{"formula": "non-crystalline InGaZnO₄ formed by cooling at 3 kelvin per picosecond", "case": "In atom (bonded to 6 O; 2.89 Å from the defect) at interstitial H (charge -1; as a hydroxyl; nearest metals In at 2.5 Å, Zn at 2.6 Å, In at 2.6 Å, Ga at 2.8 Å and Zn at 2.8 Å)", "xc": "HSE06 on r²SCAN geometries", "remark": "such values missed their lab check, which had only other elements; a learned potential made the glass; it may ionize in a larger cell; metals trap two of the electrons, and in HSE06 such forms are almost never as stable as charge +1", "indium-115 quadrupolar coupling C_Q [MHz]": -162}